DFT results

crystal & system & functional & remark & frozen-atom removal energy (to take neutral As far away with every atom frozen) [eV] \\
\hline
GaAs(100)-(2×2), ending in As-S pairs & recoil ejection of As from the surface, kick along the outward normal to the As atom, which has 2 As-Ga and 1 As-S bonds to the surface and is outermost, 1.28 nm² cell at 0 K & HSE06 on r2SCAN geometries & not checked against measurements & 5.08 \\